Simulation summary

| Formula | Space group | Theory | Remark | Formation energy [eV/atom] |
|---|---|---|---|---|
| Pt2Mo-type Ni$_{2}$Mo | - | r2SCAN+rVV10 | - | -0.05 |
| Ga$_{2}$Co | P4/mmm, no. 123 | LAK | - | -0.10 |
| HfIrSn | F-43m | HSE06 | doubtful: it includes the strain energy of another functional's geometry | -0.86 |
| BaB$_{2}$PbO$_{6}$ | R$\bar{3}$, no. 148 | AM05 | doubtful: it includes the strain energy of another functional's geometry | -2.09 |
| SiSTe | P2$_{1}$/c, no. 14 | r2SCAN+D3(BJ) | - | -0.43 |
| Pb$_{5}$Si$_{2}$C | Cmm2, no. 35 | MS-B86bl | - | 0.52 |
| ordered ScTe$_{0.5}$Se$_{0.5}$ | P$\bar{6}$m2, no. 187 | rSCAN | - | -1.57 |
| ordered SbTeSe$_{0.5}$S$_{0.5}$ | P$\bar{1}$, no. 2 | LDA | - | -0.11 |
| SnZr2S2Se4 | C2 | optB86b-vdW | doubtful: it includes the strain energy of another functional's geometry | -1.07 |
| Al$_{6}$VTi | P4/mmm, no. 123 | r2SCAN-L | - | -0.38 |
| Co$_{2}$SrGeP | I4mm, no. 107 | BLYP | doubtful: it includes the strain energy of another functional's geometry | -0.55 |
| ZrV2C2 | R-3m | PET-MAD-S 1.6 (machine-learned potential) | - | -0.63 |
| CdSnO3 | P21/m | PBEsol | - | -1.41 |
| TaScN$_{2}$O | Pmc2$_{1}$, no. 26 | HSE06 | doubtful: it includes the strain energy of another functional's geometry | -1.93 |
| Al$_{2}$In$_{4}$NSb$_{5}$ | Pm, no. 6 | LDA | doubtful: it includes the strain energy of another functional's geometry | -0.03 |
| InB$_{3}$AsSb$_{3}$ | P3m1, no. 156 | PBEsol | - | 0.31 |